Computed values

crystal, space group, case, functional, remark, result
beta-silicon nitride, -, "N monovacancy paired with a P substitutional on Si, charge state 0, at the N site coordinated by 3 Si at 1.73–1.74 Å", r²SCAN, the vacancy's electrons may be shared out unevenly, "Bader charge of N (mean over 3 atoms 2.2 Å from the defect's centre) -2.24 e; Bader charge of Si (one atom 2.2 Å from the defect's centre, the lower in value of 2 sorts there) 2.23 e; Bader charge of Si (one atom 2.2 Å from the defect's centre, the higher in value of 2 sorts there) 2.32 e; Bader charge of N (one atom 2.7 Å from the defect's centre) -2.28 e; Bader charge of N (mean over 2 atoms 2.9 Å from the defect's centre) -2.29 e; Bader charge of Si (one atom 3.0 Å from the defect's centre) 3.07 e"
amorphous indium gallium zinc oxide with an atomic ratio of In:Ga:Zn = 2:1:2, -, "O atom (neighbours Ga at 1.88 Å (which has 4 O), Zn at 2.07 Å (4 O), In at 2.25 Å (6 O), In at 2.37 Å (5 O); 2.31 Å from the defect) at an O vacancy (charge +2; the missing O was bonded to 2 In and 1 Zn; nearest metals In at 2.1 Å, In at 2.4 Å, Zn at 2.7 Å, Ga at 3.1 Å and Zn at 3.4 Å)", HSE06 on r²SCAN geometries, such values missed their lab check; a learned potential made the glass, quadrupole coupling C_Q of ¹⁷O 3.30 MHz; field-gradient asymmetry η 0.27
shorted metal-ferroelectric-metal structure of Pca2_1 Hf0.5Zr0.5O2(111) with Ru(0001) as top and bottom electrodes, -, "6 cation planes thick, ordered alloy, hcp Ru strained to fit the film, abrupt single-domain model, polarization counted from cubic fluorite, with 1/2 O removed and 1/2 N added for each outermost cation at its top interface", LDA on r²SCAN+rVV10 geometries, not checked against measurements, difference between the polarities in the two interfaces' mean electron barrier (polarized up minus down) -0.14 eV; energy difference between the polarities (polarized up minus down) -0.27 J/m²
bare Ru(0001) surface, -, "surface Ru atom (bonded to H and 9 Ru; level with the adsorbate-free surface's top heavy atom; one of 6 alike) beside reacted AsH3 (split into As (on Ru) and 3 × H (on Ru)), at a coverage of 0.99/nm²", PBEsol ΔSCF on r²SCAN+rVV10 geometries, "its lab check passed, but had no case like this; other products may be lower", "core-level Ru 3d5/2 binding energy (from the Fermi level, calibrated to one measured line) 279.71 eV; core-level Ru 3d5/2 binding-energy shift (relative to the substrate's own line) -0.28 eV"
SiO2/Si0.75Ge0.25(001) interface with the Si0.75Ge0.25 strained to Si, -, "Si dangling bond (backed by two Si and one Ge, a model of the Pb1 centre) near the interface, 1.0 Å into the Si0.75Ge0.25 from interface 1, total charge -1, reaction: Si-H + H in a bond of the channel → bare Si + H2", HISS + transition-state theory with a kT/h prefactor, one path at one site in one model; the bonds that change differ from those named; the reactants have a lower arrangement; the same calculation in HSE06 missed its lab check, log10 of the zero-point-corrected forward rate per second (at 125 °C) -3.7; log10 of the zero-point-corrected forward rate per second (at 400 °C) 3.3
Al(N(CH3)2)2Cp adsorbate on the (110) face of NiAl terminated by aluminum and nickel, -, -, r²SCAN+rVV10//rev-vdW-DF2, the same calculation in rev-vdW-DF2 missed its lab check on binding energies, harmonic free energy of adsorption at 10 Pa (200 °C) -0.99 eV; harmonic free energy of adsorption at 10 Pa (300 °C) -0.64 eV; harmonic free energy of adsorption at 10 Pa (400 °C) -0.31 eV
Lu-doped monoclinic ZrO2 (P21/c) with Lu on 6.25% of cation sites and charge-compensating vacancies on 1.56% of O sites, -, "0% biaxial strain relative to the polar phase's (001) plane, lowest-energy orientation for this phase, one Zr30Lu2O63 SQS cell", r²SCAN+rVV10, -, monoclinic angle 98.6 degrees; volume per cation site 35.00 Å³; mean in-plane stress (positive if tensile) -1.0 GPa
MnP-type NiSi, Pnma, "Ga migration by the vacancy mechanism, path: the lowest for long-range travel along one line, on Ni's site, paired with a vacancy of Ni", GGA-PBEsol, not checked against measurements, migration barrier 2.27 eV
S segregant at the O-terminated Cu(111)/SiO2(0001) coincidence interface (SiO2 as α-quartz), -, "1 solute per 0.66 nm², 4:1 surface unit cell match, twist angle 0°, SiO2 strain 2.8% and 2.8%", r²SCAN, "this method missed its lab check; an idealized interface, with no sites tried inside the SiO2; the conductor would break within itself first; the bare oxygen-rich face may have a lower form", Rice-Wang change in the work of separation per solute atom (negative if embrittling) (solute on the Cu fracture surface) -1.59 eV; change in the work of separation per area (solute on the Cu fracture surface) -0.38 J/m²
"atomic O adsorbed on GaN(0001), with three Cl for every four top Ga atoms", -, surface coverage 0.95 /nm², r²SCAN+rVV10, the slab has an unscreened polarization field; a bond of the surface opens, shortest bond from adsorbate O to surface Ga 1.89 Å; shortest bond from adsorbate O to surface Cl 1.66 Å
an O vacancy with added S near the interface of amorphous Al2O3 on amorphous InGaZnO4, -, 2.4 Å into the amorphous InGaZnO4 from interface 1, HSE06, one site in one model; one charge is only metastable; the glass itself may hold the carrier; includes a wider rearrangement of the stack; this method missed its lab check, transition level above valence band of amorphous InGaZnO4 (+4/+3) 3.05 eV; transition level above valence band of amorphous InGaZnO4 (+2/+1) 2.72 eV
gaseous ZnCl2, -, 10 Pa in 100 Pa of N2, unimolecular rate theory on ωB97M(2)//PBE0-D3(BJ), the same calculation in ωB97M-V missed its lab check on main-group rates, log10 of an upper bound on the total one-step unimolecular decomposition rate in s⁻¹ (100 °C) -47.8; log10 of an upper bound on the total one-step unimolecular decomposition rate in s⁻¹ (200 °C) -35.4; log10 of an upper bound on the total one-step unimolecular decomposition rate in s⁻¹ (300 °C) -27.4; log10 of an upper bound on the total one-step unimolecular decomposition rate in s⁻¹ (400 °C) -21.8
alpha-quartz silica, -, "Cd substitutional on Si, spin magnetic moments of 1 and 0 μB in charge states -1 and -2, respectively", DD-r²SCAN, such values missed their lab check, "relaxation energy (charge -1, from the geometry of charge -2) 1.52 eV; Huang Rhys factor (charge -1, from the geometry of charge -2) 71; effective phonon energy (charge -1, along the -1/-2 configuration coordinate) 17 meV; relaxation energy (charge -2, from the geometry of charge -1) 1.83 eV; Huang Rhys factor (charge -2, from the geometry of charge -1) 69; effective phonon energy (charge -2, along the -1/-2 configuration coordinate) 22 meV"
"amorphous Si2N2O with 1.7 NH2, 3.4 OH and 3.4 NH per nm²", -, "reaction N-H* + Ge2H6 → N-GeH2(GeH3)* + H2, 1.18 nm² cell, gas at 10 Pa", transition-state theory on rev-vdW-DF2//r²SCAN+rVV10, this method missed its lab check on sticking probabilities; its edge-sharing tetrahedra may be unusually reactive; one patch of a glass that a learned potential made; the slab has a lower form; with estimated vibrations, "log10 of the net rate per site in s⁻¹, ignoring competing reactions (150 °C) -16.5; log10 of the net rate per site in s⁻¹, ignoring competing reactions (250 °C) -13.5; log10 of the net rate per site in s⁻¹, ignoring competing reactions (350 °C) -11.4; log10 of the net rate per site in s⁻¹, ignoring competing reactions (450 °C) -9.9"
clean Ge(100)-p(2×2) with asymmetric dimers, -, "etch step COF2(g) → COF (on 1 Ge) + F (on 1 Ge) (COF2 breaking its C-F bond), simulation cell of 1.28 nm²", HSE06-D3(BJ)//r²SCAN+rVV10, not checked against measurements, activation barrier (from the adsorbed state) 0.40 eV; transition-state energy (relative to the separated reactants) 0.06 eV; reverse barrier 1.87 eV; overall barrier (largest rise from any state to a later one) 0.40 eV
gas-phase DEA reaction HfH4 + e⁻ → HfH3⁻ + H, -, -, PBE0-D3(BJ)//ωB97X-D3(BJ), not checked against measurements; a ground state's spin is unsure, thermochemical threshold energy at 0 K 2.72 eV
low-density amorphous InGaZnO4 (5.24 g/cm³), -, "Ga atom (bonded to 4 O; 3.37 Å from the defect) at interstitial H (charge -1; as H on metal; nearest metals Ga at 1.6 Å, Zn at 1.7 Å, In at 3.3 Å, Ga at 3.4 Å and In at 3.4 Å)", LAK on r²SCAN geometries, such values missed their lab check; a learned potential made the glass; usually not the lowest form at this charge, quadrupole coupling C_Q of ⁷¹Ga -13.1 MHz
Pt, Fm-3m, Si on Pt's site, GGA-PBEsol, this method missed its lab check, isotropic principal value of the elastic dipole (positive if it expands the crystal) -4.5 eV
hydrogen-covered (110) surface of silicon, -, "reaction GeCl4(g) + H* → GeCl3* + HCl(g) (exchange with a surface group; the two bonds swap partners) at a surface Si atom, in-plane supercell area of 1.25 nm²", transition-state theory on HSE06-D3(BJ)//r²SCAN+rVV10, not checked against measurements, "log10 of the rate constant of crossing the barrier in s⁻¹ (from the adsorbed state, 800 °C) 2.4; log10 of the rate constant of crossing the barrier in s⁻¹ (from the adsorbed state, 1000 °C) 4.1"
pristine Mo(110), -, "reaction IMe → C5H7N2* + H* (by C-H scission; IMe = 1,3-dimethylimidazol-2-ylidene), A = 1.12 nm² per cell", r²SCAN+rVV10, not checked against measurements, "reaction energy (from the separated reactants to the adsorbed products, with the surface annealed) -4.09 eV"
freestanding rutile-type GeO2 (P42/mnm) nanosheet with (101) faces and a thickness of 6 cation layers, -, "under +2% biaxial strain, clean surfaces", r²SCAN+rVV10, not checked against measurements, mean bond length of O bound to 2 cations (at the surface) 1.77 Å; mean Bader charge of O bound to 2 cations (at the surface) -1.18 e; mean bond length of O bound to 3 cations (at the surface) 1.91 Å; mean Bader charge of O bound to 3 cations (at the surface) -1.26 e
"Hf0.5Zr0.5O2:(Lu,Nb) in the polar Pca2₁ phase, on 12.5% and 12.5% of cation sites respectively", -, "cell and ions relaxed to zero stress, single Hf12Zr12Lu4Nb4O64 SQS cell, single-domain state, 1 along the long axis, 3 along P measured from the fluorite phase", r²SCAN, not checked against measurements, elastic constant C11 320 GPa; elastic constant C22 376 GPa; elastic constant C33 371 GPa; elastic constant C23 120 GPa; elastic constant C13 89 GPa; elastic constant C12 118 GPa
gaseous Mo(CO)3(NH3)⁺, -, "doublet, cation of: amminetricarbonylmolybdenum", ωB97X-D3(BJ), -, highest Hirshfeld spin population on one carbonyl ligand 0.11; Hirshfeld spin population on the ammine ligand 0.03
clean monoclinic HfO2(-111) slab, -, "surface Hf atom (bonded to 6 O, and to Cl of the adsorbate; 0.9 Å below the adsorbate-free surface's top heavy atom) beside the adsorbed product of the step MoO2Cl2 → MoO2Cl* + Cl*, at a coverage of 0.76/nm²", PBEsol ΔSCF on r²SCAN+rVV10 geometries, "its lab check passed, but had no case like this; its calibration, in a metal, may not carry over; the product may have lower forms; less sure for a transition metal in a compound", "core-level Hf 4f7/2 binding energy (from the vacuum level of the adsorbate-free surface, calibrated to one measured line) 21.68 eV"
4H-silicon carbide, -, "H at an interstitial site paired with a Si monovacancy, 4H polytype, charge -2, spin 1/2, on the quasi-cubic site of Si, about C1 symmetry, nucleus: H with 1 C at 1.10 Å, part of the defect, 2.56 Å from the atom with the most spin", PBEsol on HSE06 geometries, -, isotropic ¹H hyperfine coupling a 0.71 MHz; axial ¹H hyperfine coupling b (A∥ = a + 2b) 2.96 MHz; net spin on the atom (in its Voronoi cell) 0.020 electrons
reaction CHCl2Br(g) → CHClBr(g) + Cl(g), -, -, CCSD(T)//ωB97X-D3(BJ), not checked against measurements, bond dissociation energy at 0 K 3.14 eV
ZnO (zinc oxide), -, "As substitutional on O, q = -1", r²SCAN, -, on-site force constant of As (softest direction) 15.5 eV/Å²; on-site force constant of As (intermediate direction) 15.6 eV/Å²; on-site force constant of As (stiffest direction) 15.6 eV/Å²
amorphous Al2O3 with 7.2 OH/nm², -, "ethanethiol adsorbed, A = 1.11 nm² per cell", transition-state theory on optB88-vdW//r²SCAN+rVV10, not checked against measurements; one patch of a glass that a learned potential made; the slab has a lower form, Arrhenius activation energy of molecular desorption (250 °C) 0.78 eV; log10 of the rate constant of molecular desorption in s⁻¹ (150 °C) 7.7; log10 of the rate constant of molecular desorption in s⁻¹ (250 °C) 9.5; log10 of the rate constant of molecular desorption in s⁻¹ (350 °C) 10.7; log10 of the rate constant of molecular desorption in s⁻¹ (450 °C) 11.5
the gas-phase protolysis MoCl5 + HCOOH → Mo(HCOO)Cl4 + HCl, -, -, collision-limit rate theory on CCSD(T)//ωB97X-D3(BJ) (ωB97X-V for some structures), "the same calculation in ωB97M-V missed its lab check on rates; no saddle was found, and the real rate may be far lower", "log10 of an upper bound on the rate constant in cm³ molecule⁻¹ s⁻¹ (100 °C, high-pressure limit) -9.5; log10 of an upper bound on the rate constant in cm³ molecule⁻¹ s⁻¹ (200 °C, high-pressure limit) -9.5; log10 of an upper bound on the rate constant in cm³ molecule⁻¹ s⁻¹ (300 °C, high-pressure limit) -9.6; log10 of an upper bound on the rate constant in cm³ molecule⁻¹ s⁻¹ (400 °C, high-pressure limit) -9.6"
5-ML MoS2 with AbA/BcB/AbA/CaC/AbA interlayer registry, -, "stacking notation starts at the bottom, capitals mark anions", rev-vdW-DF2 with spin-orbit coupling, not checked against measurements, mean electrostatic potential at layer 2's atoms minus layer 1's (from the bottom) -51.1 mV; mean electrostatic potential at layer 3's atoms minus layer 2's (from the bottom) 61.4 mV; mean electrostatic potential at layer 4's atoms minus layer 3's (from the bottom) 61.7 mV; mean electrostatic potential at layer 5's atoms minus layer 4's (from the bottom) -70.0 mV
c-boron nitride, -, "C substitutional on N, charge +1, atom: N with 4 B at 1.51 to 1.62 Å, 2.6 Å from the defect", r²SCAN ΔSCF, such values missed their lab check, initial-state part of the N 1s shift (relative to the perfect crystal) 1.04 eV
reaction RhCl(PF3)(g) → Rh(PF3)(g) + Cl(g), -, -, CCSD(T)//ωB97X-D3(BJ), not checked against measurements; a ground state's spin is unsure, bond dissociation energy at 0 K 3.13 eV